First-principles data

| compound | space group | case | method | remark | result |
|---|---|---|---|---|---|
| gas-phase dissociation SnMeBr → SnMe + Br | - | - | r2SCAN-D4//ωB97X-D3(BJ) | not checked against measurements | ΔE_diss(0 K) 3.51 eV |
| tetragonal barium titanium oxide | - | interstitial Al (Alᵢ) | DD-RSH-CAM | the perfect host is probably unstable at 0 K; a lower state may be missing; this method missed its lab check on levels | ZPL for capture of a valence-band hole (initial charge state +2) 4.05 eV; lattice reorganization energy λ (h⁺ capture, initial q = +2) 1.32 eV; mean energy of the phonons coupled to hole capture by a centre of charge +2 88 meV; lower bound to the Huang-Rhys S factor for hole capture at a centre in charge state +2 15.0; classical activation barrier to radiationless hole capture at a centre of charge +2 1.42 eV; emission peak energy for radiative hole capture in charge state +2 2.73 eV |
| hydroxylated anatase TiO₂(001) surface (4.7 terminal OH/nm²) | - | C atom (bonded to 2 H, C and S) of intact adsorbed EtSH, coverage 0.78 per nm² | r2SCAN ΔSCF on r2SCAN+rVV10 geometries | its lab check passed, but had no case like this; the real surface's full reconstruction is left out | C 1s binding energy (referenced to the vacuum level of the adsorbate-free surface, calibrated to one measured line) 290.88 eV |
| gas-phase dissociation AlMe(SH)⁺ → Al(SH)⁺ + CH3 | - | - | ωB97M-V//ωB97X-D3(BJ) | not checked against measurements | E_diss at 0 K 3.59 eV |
| zinc(II) selenide | F4̄3m | intrinsic stacking fault (ISF) on (111), in a short supercell | r²SCAN | this method missed its lab check on alloys | fault energy per unit area 18.5 mJ/m² |
| clean (111) facet of Cu | - | reaction C4H10N* + H2 → BuNH2 + H* at a full inhibitor layer of butylamine (bound by BuNH2 → C4H10N* + ½ H2; 6.1 per nm²), 1.48 nm² cell, gas at 10 Pa | transition-state theory on rev-vdW-DF2//r2SCAN+rVV10 | r2SCAN+rVV10 missed its lab check on layers' densities and losses; a higher saddle may lie on the way; an unconfirmed saddle; the saddle may be that of another motion; with estimated vibrations | log10 of the rate constant of the reverse reaction in s⁻¹ at 250 °C 1.8; log10 γ (γ = reaction probability per collision) at 250 °C -9.7 |
| the reaction CH3OH* → CH3O* + H* on Rh(111) precovered with 9.9 CO per nm² | - | 1.01 nm² cell | rev-vdW-DF2 | this method missed its lab check on clean surfaces' barriers; the barrier may be too high, as the path starts above the reactants' lowest state | Ea from the adsorbed reactant 1.36 eV; reverse barrier height, Eb,rev, from products at infinite separation on the surface 0.88 eV; Ea,app (from the gas-phase reactant) 0.63 eV; coverage-induced shift of the transition-state energy from its clean-surface value, both relative to the gas phase 0.47 eV |
| reaction Ir(EtCp)(cod)* → Ir(cod)* + (EtCp)* on Si-terminated IrSi(011) (axes b < a < c) | - | cod: 1,5-cyclooctadiene | harmonic transition-state theory on r2SCAN+rVV10//rev-vdW-DF2 | the same calculation in rev-vdW-DF2 missed its lab check on barriers; the barrier may be far too high, as the path may not begin at the reactant's lowest pose; DFT didn't follow the whole path | log10(k1/s⁻¹), forward step, T = 200 °C 0.9; log10(k1/s⁻¹), forward step, T = 300 °C 2.9; log10(k1/s⁻¹), forward step, T = 400 °C 4.3; lg(k_rev/s⁻¹) at 300 °C, site-normalised, unit coverages -18.5; log10 of the reaction probability per gas-surface collision at 300 °C -1.9 |